Simulation summary

At the r2SCAN meta-GGA level, Sb in place of Ge or Si at the interface of Ge on Si(111) (1.95×10¹⁴ per cm²) shows a dopant segregation energy (interface minus Si bulk) of 0.03 eV, a dopant segregation energy (interface minus Ge bulk) of -0.24 eV and a partition energy ΔE_part (in Ge relative to in Si) of 0.27 eV. At the r2SCAN+rVV10 with HSE06 band edges level, C2/c Ta2O5(110) on P4/nmm SnO(001) shows a barrier height for holes going from the film to the substrate of -2.34 eV and a barrier height for electrons going from the substrate to the film of 2.10 eV. At the r2SCAN+rVV10 level, orthorhombic TiGe2(010)/hexagonal MoS2(0001) (remark: this method failed a lab check: work of separation) shows a work of separation of 0.37 J m⁻². According to r2SCAN with HSE06 band edges, TiP on AlN(0001) (remark: this method failed its lab check) has an electron injection barrier of 2.76 eV and a hole injection barrier of 2.84 eV. According to r2SCAN+rVV10, the interface between NiAl(110) and zinc blende-structured BN(110) (remark: this method failed its lab check) has a work of separation of 1.42 J m⁻², an interfacial work of adhesion (bounded above by 2γ of the metal) of 1.42 J m⁻² and an angle of contact of 107 degrees. At the r2SCAN+rVV10 level, tetragonal MgF2(100)/cubic RuSi(100) shows a work of separation of 0.54 J m⁻², a closest atomic contact across the interface of 2.26 Å and an interfacial dipole energy of 0.14 eV. According to r2SCAN+rVV10 with HSE06 band edges, cubic Lu2O3(100) on cubic CaO(100) has a barrier height for holes going from the film to the substrate of -0.26 eV and a barrier height for electrons going from the substrate to the film of 0.14 eV. According to r2SCAN with HSE06 band edges, the V3Si/Si(100) interface, with interfacial P (remark: this method failed its lab check) has an electron injection barrier of 0.54 eV and a hole injection barrier of 0.58 eV. According to r2SCAN with HSE06 band edges, crystalline CrNb on amorphous ZrO2 with 7 O/nm² between them (remark: a learned potential made the glass; doubtful) has a hole injection barrier of 3.739 eV. According to r2SCAN meta-GGA, the GaN/Ga0.9Ta0.1O1.6 interface (remark: a learned potential made the glass) has a volumetric mass density of the gate dielectric of 5.437 g/cm³ and an electronic dielectric constant of the gate insulator of 3.499. According to r2SCAN with HSE06 band edges, C49-TiSi2 on InGaAs2(001) (remark: this method failed a lab check: a barrier's change between two contacts on one III–V crystal; this method failed a lab check: a barrier's change between two nitrides or other such compounds on Si or Ge) has an electron injection barrier of -0.11 eV and a hole injection barrier of 0.63 eV. According to r2SCAN+rVV10, Fm-3m NdSb(100) on Fm-3m ZrN(100) has a work of separation of 1.44 J m⁻², a closest atomic contact across the interface of 2.77 Å and a junction contact potential of 1.81 eV. At the r2SCAN+rVV10 with HSE06 band edges level, Mg(0001)/ML MoS2 (remark: this method failed a lab check: a barrier's change between two contacts, against spectra) shows an electron injection barrier of 0.401 eV and a hole injection barrier of 1.676 eV. According to r2SCAN with HSE06 band edges, the Zr5Ge3/AlP(001) interface (remark: this method failed its lab check) has an electron injection barrier of 0.53 eV and a hole injection barrier of 1.73 eV. At the r2SCAN+rVV10 level, cubic TiN(100)/orthorhombic CuSbS2(001) shows a closest atomic contact across the interface of 2.58 Å and an interfacial dipole energy of -1.74 eV. At the r2SCAN with HSE06 band edges level, the EuSi2/6H-SiC(000-1) interface (remark: this method failed its lab check) shows an electron injection barrier of 1.63 eV and a hole injection barrier of 1.28 eV. According to r2SCAN+rVV10, WC-type ZrTe(10-10)/orthorhombic Sr2Ta2O7(010) (remark: this method failed a lab check: work of separation) has a work of separation of 0.40 J m⁻². At the r2SCAN+rVV10 with HSE06 band edges level, Fd-3m C(100) on P21 HfZrO4(001) [ferroelectric hafnia (100)] shows a barrier height for holes going from the film to the substrate of 3.48 eV and a barrier height for electrons going from the substrate to the film of 3.07 eV. According to r2SCAN+rVV10, the interface between Nb(110) and corundum-structured Al2O3(01−12) (remark: this method failed a lab check: a work of adhesion's change between two substrates) has a work of separation of 1.92 J m⁻², an interfacial work of adhesion (bounded above by 2γ of the metal) of 1.92 J m⁻² and an angle of contact of 103 degrees. At the r2SCAN+rVV10 level, hexagonal Nb3Te4(10-10)/cubic Si(100) (remark: this method failed a lab check: work of separation) shows a work of separation of 1.19 J m⁻². At the r2SCAN+rVV10 level, orthorhombic ZrPtGe(100)/tetragonal AlInP2(001) [zincblende (100)] shows a closest atomic contact across the interface of 2.35 Å and an interfacial dipole energy of -0.51 eV. According to r2SCAN+rVV10 with HSE06 band edges, an orthorhombic NbB(001)/trigonal Si3N4(10-10) stack (remark: this method failed a lab check: a barrier's change between two metals on one substrate) has an electron injection barrier of 4.31 eV and a hole injection barrier of 1.84 eV. According to r2SCAN meta-GGA, the PtSi/Si(111) interface, with interfacial Li has an energy per unit interface area of 0.48 J m⁻². At the HSE06 + SOC level, the MgSe/InP interface grown on MgSe(110) shows a barrier height for holes going from the first layer to the second layer of -1.446 eV, a calculated bandgap of the first layer of 3.523 eV and a calculated bandgap of the second layer of 1.271 eV.